trigonal Ta₂NbCN₂ (P3m1) by GGA-PBEsol -> bulk modulus B0 333 GPa